DFT results

compound & space group & system & theory & remark & result \\
\hline
hydroxylated (001) surface of monoclinic HfO2 with 7.6 bridging OH groups per nm² & - & Hf atom (in Cl3Hf; bonded to 3 Cl, and to 3 O of the surface) of the adsorbed product of the step O-H* + HfCl4 → O-HfCl3* + HCl, adsorption density 0.95 nm⁻² & PBEsol ΔSCF on r²SCAN+rVV10 geometries & not checked against measurements; the product may have lower forms; less sure for a transition metal in a compound & Hf 4f7/2 CLS relative to Hf coordinated to 4 Cl in an isolated HfCl4 molecule -2.39 eV \\
diamond cubic Si & Fd-3m & Zn on Si's site, charge 0, spin 1, about C3v symmetry, nucleus: Si with 4 Si at 2.36 to 2.37 Å, 5.94 Å from the atom with the most spin, mean of 6 alike & DD-PBE0 on HSE06 geometries & the ground state is unsure; sensitive to the k-mesh; the isotropic part lacks core polarization & ²⁹Si isotropic hyperfine coupling constant -4.93 MHz; anisotropic ²⁹Si hyperfine constant b (A∥ = a + 2b) -2.23 MHz \\
amorphous SiO2 surface with an OH density of 4.1 nm⁻² & - & reaction [C5H13O2Si]* + Ru(chd)(CO)3 → [C5H13O2Si]Ru(chd)(CO)2* + CO (Ru(chd)(CO)3 = tricarbonyl(1,3-cyclohexadiene)ruthenium) at a full inhibitor layer of trimethoxy(propyl)silane (bound by Si(nPr)(OMe)3 + H* → SiC5H13O2* + CH4O; 2.8 per nm²), lateral cell area 1.45 nm², under 10 Pa of gas & transition-state theory on optB88-vdW//r²SCAN+rVV10 & not checked against measurements; one patch of a glass that a learned potential made; the slab has a lower form; with estimated vibrations & Arrhenius-form activation energy for release of the gaseous product from the surface at 250 °C 0.14 eV; log10(k_des/s⁻¹) of the gaseous product at 250 °C 10.7 \\
Ge2 N2 Sr3 & #11 & at the r2SCAN equilibrium geometry, lattice constants ordered b < a < c & r²SCAN+SOC + Boltzmann transport with a constant relaxation time & the same calculation in r2SCAN missed its lab check on Hall coefficients for a constant mean free path; so anisotropic that a polycrystal's value can lie far from the mean; numerically unsure, as it hardly conducts in one direction & ordinary Hall effect (OHE) coefficient averaged over orientations at 295 K (weak field, negative for electrons) 3.24 ×10⁻¹⁰ m³/C \\
In-Ga-Zn oxide (amorphous, 2:1:2 metal atomic ratio) & - & O atom (neighbours Ga at 1.93 Å (which has 4 O), Zn at 1.98 Å (4 O), Zn at 1.99 Å (5 O), In at 2.17 Å (6 O); 2.52 Å from the defect) at an O vacancy (charge 0; the missing O was bonded to 1 In, 1 Ga and 2 Zn; nearest metals Zn at 1.5 Å, Ga at 1.7 Å, In at 1.9 Å, Zn at 2.6 Å and Zn at 3.6 Å) & r2SCAN & such values missed their lab check; a learned potential made the glass & ¹⁷O quadrupole coupling constant (C_Q) -0.67 MHz; η_Q 0.67 \\
the gas-phase dissociative ionization e⁻ + iPr-fmd → (CH3)2CHNCHN + iPr⁺ + 2 e⁻ & - & parent molecule: the neutral radical of the N,N'-diisopropylformamidinato ligand & r²SCAN-D4//ωB97X-D3(BJ) & not checked against measurements & thermodynamic energy threshold E_thr at 0 K 10.39 eV \\
(0001) face of beta-Si3N4 bearing 6.0 NH2 and 6.0 NH species per square nanometre & - & surface N atom (bonded to 2 H and Si, and to Ga of the adsorbate; donating 2 H bonds to N; 0.1 Å below the adsorbate-free surface's top heavy atom) beside intact adsorbed GaCl3, adsorption density 0.67 nm⁻² & HSE06 ΔSCF on r²SCAN+rVV10 geometries & its lab check passed, but had no case like this & binding energy E_b of the nitrogen 1s level with respect to the vacuum level of the surface without adsorbates (calibrated to one measured line) 403.12 eV; N 1s binding energy shift relative to the substrate peak 2.68 eV \\
Ge2 Ni1 Y1 & #63 & at the r2SCAN equilibrium geometry, lattice constants ordered a < c < b & LAK + Boltzmann transport with a constant mean free path & the same calculation in r2SCAN missed its lab check & single-band carrier concentration at 295 K from the absolute value of the mean R_H 2.57 ×10²² cm⁻³; Hall mobility at 295 K normalized to a 1 nm mean free path 1.61 cm2/V·s \\